{"compound": "Ta2WRe", "space_group": "Fm-3m", "system": "(111) surface", "method": "r2SCAN", "WF [eV]": 3.92}
{"compound": "Ti4NiBi2 (110)", "space_group": "I4/mcm, tetragonal", "method": "r2SCAN", "WF [eV]": 4.71}
{"compound": "ε-Fe5Al8 (110)", "method": "r2SCAN", "WF [eV]": 4.37}
{"compound": "MnSiB (100)", "space_group": "P21/m, monoclinic", "method": "r2SCAN", "WF [eV]": 3.77}
{"compound": "LaTi2Pd2 (201)", "space_group": "C2/m, monoclinic", "method": "r2SCAN", "WF [eV]": 3.48}
{"compound": "Nb2Co3Ga (10-10)", "space_group": "P63/mmc, hexagonal", "method": "r2SCAN", "WF [eV]": 4.53}
{"compound": "BaPd5Si2 (103)", "space_group": "Immm, orthorhombic", "method": "r2SCAN", "WF [eV]": 3.72}
{"compound": "Zr5Sn3Si", "space_group": "P63/mcm", "system": "(10-10) surface", "method": "r2SCAN", "WF [eV]": 4.31}